First-principles data

We ran rSCAN on Pb2MgGeSe2S2 in C2 and found that its E_f is -0.72 eV atom⁻¹.